Calculated properties

When CuPtGe₂ in Pnnm is calculated with r²SCAN+rVV10, the shear modulus is 49 GPa and the Young's modulus is 132 GPa.
We ran r2SCAN on Mn₄CrC₃ in Cmcm and found that its shear modulus is 109 GPa and its Young's modulus is 268 GPa.